Computed values

wurtzite CdSe (P63mc), (10-10) surface, 11.4 Å film by PBE+D3(BJ) → ionization potential 5.71 eV [experiment: CdSe (wurtzite, P63mc): ionisation energy 6.62 eV (photothreshold)]